Calculations on an In atom (bonded to 6 O; 3.61 Å from the defect) at an O vacancy (charge +2; the missing O was bonded to 4 In; nearest metals In at 1.8 Å, In at 2.3 Å, In at 2.5 Å, In at 2.8 Å and Ga at 3.5 Å) in amorphous indium gallium oxide with an atomic In:Ga ratio of 2:1 with r2SCAN (remark: not checked against measurements; a learned potential made the glass; includes a lasting rearrangement of the glass; without the cell's charged background, about 0.2 eV higher per unit of positive charge; with the core hole its sign may differ) yield an initial-state In 1s binding-energy shift (relative to its element's mean in the defect-free film) of -0.28 eV and an initial-state In 1s binding-energy shift (relative to the same atom without the defect) of 0.06 eV.

Calculations on an In atom (bonded to 5 O; 3.09 Å from the defect) at an O vacancy holding one H (charge +1; as H on metal; the missing O was bonded to 3 In and 1 Zn; nearest metals In at 1.9 Å, In at 2.3 Å, In at 2.3 Å, Zn at 2.7 Å and In at 3.3 Å) in amorphous indium zinc oxide with an atomic In:Zn ratio of 2:1 with r2SCAN (remark: not checked against measurements; a learned potential made the glass; without the cell's charged background, about 0.2 eV higher per unit of positive charge; with the core hole its sign may differ) yield an initial-state In 1s binding-energy shift (relative to its element's mean in the defect-free film) of -0.12 eV and an initial-state In 1s binding-energy shift (relative to the same atom without the defect) of -0.14 eV.

With r2SCAN, we obtain for an In atom (bonded to 5 O; 3.72 Å from the defect) at an O vacancy (charge +2; the missing O was bonded to 3 In; nearest metals In at 1.9 Å, In at 2.1 Å, In at 3.0 Å, In at 3.6 Å and In at 3.7 Å) in amorphous indium zinc oxide with an atomic In:Zn ratio of 5:1 (remark: not checked against measurements; a learned potential made the glass; includes a lasting rearrangement of the glass; without the cell's charged background, about 0.2 eV higher per unit of positive charge; with the core hole its sign may differ) an initial-state In 1s binding-energy shift (relative to its element's mean in the defect-free film) of 0.02 eV and an initial-state In 1s binding-energy shift (relative to the same atom without the defect) of -0.01 eV.

With r2SCAN, we obtain for an In atom (bonded to 5 O; 3.96 Å from the defect) at an O vacancy (charge 0; the missing O was bonded to 3 In and 1 Zn; nearest metals In at 2.1 Å, In at 2.1 Å, Zn at 2.6 Å, In at 2.9 Å and Zn at 3.7 Å) in a-InGaZnO (In:Ga:Zn = 10:1:1) (remark: not checked against measurements; a learned potential made the glass; with the core hole its sign may differ) an initial-state In 1s binding-energy shift (relative to its element's mean in the defect-free film) of 0.11 eV and an initial-state In 1s binding-energy shift (relative to the same atom without the defect) of 0.13 eV.

With r2SCAN, we obtain for an In atom (bonded to 5 O; 3.75 Å from the defect) at an O vacancy holding one H (charge +1; as H on metal; the missing O was bonded to 1 In and 3 Zn; nearest metals In at 1.8 Å, Zn at 2.1 Å, Zn at 2.3 Å, Zn at 3.1 Å and Zn at 3.3 Å) in amorphous indium zinc oxide with an atomic In:Zn ratio of 1:1 (remark: not checked against measurements; a learned potential made the glass; includes a lasting rearrangement of the glass; without the cell's charged background, about 0.2 eV higher per unit of positive charge; with the core hole its sign may differ) an initial-state In 1s binding-energy shift (relative to its element's mean in the defect-free film) of 0.40 eV and an initial-state In 1s binding-energy shift (relative to the same atom without the defect) of 0.02 eV.